Simulation summary

compound & space group & system & method & result \\
\hline
tetragonal SrMoO4 & - & - & the Bethe-Salpeter equation (on r²SCAN's bands) & lowest singlet exciton binding energy from the Bethe–Salpeter equation 1.896 eV; splitting between the lowest singlet and the lowest bright exciton 389 meV; total oscillator strength of the lowest bright exciton 0.27 per nm³; oscillator strength of the first bright exciton along its strongest polarization direction 0.8 per nm³; exciton singlet–triplet splitting 266.5 meV \\
K2Ga2As2O7 & No. 44 & gap: G0W0 & the Bethe-Salpeter equation (on r²SCAN's bands) & lowest singlet exciton binding energy from the Bethe–Salpeter equation 1.245 eV; splitting between the lowest singlet and the lowest bright exciton 0.000 meV; offset above S1 of the lowest singlet exciton that is not optically dark 0.000 meV; total oscillator strength of the lowest bright exciton 0.21 per nm³; oscillator strength of the first bright exciton along its strongest polarization direction 0.6 per nm³; exciton singlet–triplet splitting 839.3 meV \\
ferroelectric LiTaO3 & No. 161 & - & the Bethe-Salpeter equation (on r²SCAN's bands) & lowest singlet exciton binding energy from the Bethe–Salpeter equation 0.718 eV; splitting between the lowest singlet and the lowest bright exciton 179 meV; offset above S1 of the lowest singlet exciton that is not optically dark 45 meV; total oscillator strength of the lowest bright exciton 1.28 per nm³; oscillator strength of the first bright exciton along its strongest polarization direction 1.9 per nm³; exciton singlet–triplet splitting 170.6 meV \\
ordered Ga0.5Al0.5BO3 & No. 148 & gap: G0W0 & the Bethe-Salpeter equation (on r²SCAN's bands) & lowest singlet exciton binding energy from the Bethe–Salpeter equation 0.749 eV; splitting between the lowest singlet and the lowest bright exciton 0.000 meV; offset above S1 of the lowest singlet exciton that is not optically dark 0.000 meV; total oscillator strength of the lowest bright exciton 1.61 per nm³; oscillator strength of the first bright exciton along its strongest polarization direction 2.4 per nm³; exciton singlet–triplet splitting 177.7 meV \\
Li2AlO2F & P-3m1 & gap: G0W0 & the Bethe-Salpeter equation (on r²SCAN's bands) & lowest singlet exciton binding energy from the Bethe–Salpeter equation 1.037 eV; splitting between the lowest singlet and the lowest bright exciton 0.000 meV; offset above S1 of the lowest singlet exciton that is not optically dark 0.000 meV; total oscillator strength of the lowest bright exciton 9.87 per nm³; oscillator strength of the first bright exciton along its strongest polarization direction 14.8 per nm³; exciton singlet–triplet splitting 208.6 meV \\
BaZr(AsO4)2 & No. 12 & gap: G0W0 & the Bethe-Salpeter equation (on r²SCAN's bands) & lowest singlet exciton binding energy from the Bethe–Salpeter equation 1.073 eV; splitting between the lowest singlet and the lowest bright exciton 167 meV; offset above S1 of the lowest singlet exciton that is not optically dark 163 meV; total oscillator strength of the lowest bright exciton 0.54 per nm³; oscillator strength of the first bright exciton along its strongest polarization direction 0.8 per nm³; exciton singlet–triplet splitting 140.2 meV \\
NaUO3F & No. 160 & - & the Bethe-Salpeter equation (on r²SCAN's bands) & lowest singlet exciton binding energy from the Bethe–Salpeter equation 0.999 eV; splitting between the lowest singlet and the lowest bright exciton 0.000 meV; total oscillator strength of the lowest bright exciton 0.71 per nm³; exciton singlet–triplet splitting 37.9 meV \\
cotunnite-type SnCl2 & - & - & the Bethe-Salpeter equation (on r²SCAN's bands) & lowest singlet exciton binding energy from the Bethe–Salpeter equation 0.464 eV; splitting between the lowest singlet and the lowest bright exciton 269 meV; exciton singlet–triplet splitting 351.3 meV \\
SrCu2CdCl6 & P312 & - & the Bethe-Salpeter equation (on r²SCAN's bands) & lowest singlet exciton binding energy from the Bethe–Salpeter equation 0.600 eV; splitting between the lowest singlet and the lowest bright exciton 57 meV; total oscillator strength of the lowest bright exciton 0.58 per nm³; oscillator strength of the first bright exciton along its strongest polarization direction 0.9 per nm³; exciton singlet–triplet splitting 251.8 meV \\
CaPb2Cl6 & No. 189 & - & the Bethe-Salpeter equation (on r²SCAN's bands) & lowest singlet exciton binding energy from the Bethe–Salpeter equation 0.268 eV; splitting between the lowest singlet and the lowest bright exciton 47 meV; total oscillator strength of the lowest bright exciton 1.36 per nm³; oscillator strength of the first bright exciton along its strongest polarization direction 4.1 per nm³; exciton singlet–triplet splitting 38.5 meV \\
Ti2O3(OH)2·2H2O & C2/m & - & the Bethe-Salpeter equation (on r²SCAN's bands) & lowest singlet exciton binding energy from the Bethe–Salpeter equation 1.281 eV; splitting between the lowest singlet and the lowest bright exciton 191 meV; offset above S1 of the lowest singlet exciton that is not optically dark 0.000 meV; total oscillator strength of the lowest bright exciton 2.86 per nm³; oscillator strength of the first bright exciton along its strongest polarization direction 8.6 per nm³; exciton singlet–triplet splitting 26.2 meV \\